Computed values

At the SCAN level, a neutral H interstitial in HfVN2 in P-6m2 (32-atom cell) shows a D(E) averaged from about 0.4 eV below to about 0.4 eV above E_F of 0.597 states/eV per atom. At the revTPSS level, Mo_Fe in oP10-FeB4 (1 in 8) shows a D(E) averaged from about 0.4 eV below to about 0.4 eV above E_F of 0.305 states/eV per atom. According to GFN1-xTB (tight binding), a neutral Nb interstitial in NbMoSe4 in P-6m2 (24-atom cell) (remark: doubtful: it relaxed to a cell whose proportions differ from the given one's by over 8%) has a D(E) averaged from about 0.4 eV below to about 0.4 eV above E_F of 0.584 states/eV per atom. At the rSCAN level, Ga substituting for Al in Rh3Al in P63/mmc (1 in 6) shows a D(E) averaged from about 0.4 eV below to about 0.4 eV above E_F of 0.844 states/eV per atom. According to GGA-PBE, Sn_Al (next to 6 Al and 6 Mo) in Ti3Mo3Al2C4 in P3m1 (25% Sn) has a D(E) averaged from about 0.4 eV below to about 0.4 eV above E_F of 0.473 states/eV per atom. At the GGA-PBE level, Ga_Si (site 1 of 5) in ordered TiGe0.25Si1.75 in C2 (14.3% Ga) shows a D(E) averaged from about 0.4 eV below to about 0.4 eV above E_F of 0.450 states/eV per atom. At the GGA-PBE level, Ag substituting for Mg (site 2 of 2) in Mg6AlSn in P-6m2 (1 in 18) shows a D(E) averaged from about 0.4 eV below to about 0.4 eV above E_F of 0.423 states/eV per atom. At the GGA-PBE level, KEuAu2Al2 in Cm (remark: doubtful) shows a D(E) averaged from about 0.4 eV below to about 0.4 eV above E_F of 0.924 states/eV per atom and a spin polarisation of the electronic states near the Fermi level of 56.76 %. According to GGA-PBEsol, Ag_Cu in Au2CuSn3 in P6_3/mcm (16.7% Ag) has a D(E) averaged from about 0.4 eV below to about 0.4 eV above E_F of 0.369 states/eV per atom. At the vdW-DF level, Si_Ga (site 2 of 2) in GaB2As3 in P3m1 (25% Si) shows a D(E) averaged from about 0.4 eV below to about 0.4 eV above E_F of 0.167 states/eV per atom. At the MS2 level, neutral Ir_i in hcp Ir in P6_3/mmc (36-atom cell) shows a D(E) averaged from about 0.4 eV below to about 0.4 eV above E_F of 1.088 states/eV per atom. According to GGA-PBEsol, N_C (site 4 of 5) in Al4HfZrC5 in R3m (6.67% N) has a D(E) averaged from about 0.4 eV below to about 0.4 eV above E_F of 0.101 states/eV per atom.